Computed values

Calculations on magnesium sulfide [P6₃mc] with WC yield a theoretical band gap of 3.30 eV. Calculations on Al₄NbMo [P2] (at 10 gigapascals) with PBE yield a D(E) averaged from about 0.4 eV below to about 0.4 eV above E_F of 0.737 states/eV per atom. With PBE, we obtain for CrSm₂B₂ [P4₂/mnm] a cell volume per atom of 17.7 Å3/atom. Calculations on aluminum niobate [I-4m2] with PBE+U (remark: doubtful) yield an electron band mass of 0.54 m0. Calculations on MnCoLuO₄ [R3m] ((0001) in-plane biaxial strain of -1.5%) with PBE (remark: doubtful) yield a D(E) averaged from about 0.2 eV below to about 0.2 eV above E_F of 0.164 states/eV per atom and a spin polarisation of the electronic states near the Fermi level of -58.50 %. With PBEsol, we obtain for Ca₃AsBi [Pm-3m] a mass density of 4.120 g/cm3, a mean nearest-neighbour distance of 2.957 Å, an a-axis length of 5.461 Å and a ⟨d⟩ from the As site to its 6 NNs of 2.731 Å. With LDA (VWN)+SOC, we obtain for a sheet of Y2Te2S (on the lattice of Bi2Te2S) a theoretical min. direct gap of 1.196 eV. With MACE-MPA-0 (machine-learned potential), we obtain for ZrCuN₂ [R-3m] a cell volume per atom of 11.0 Å3/atom.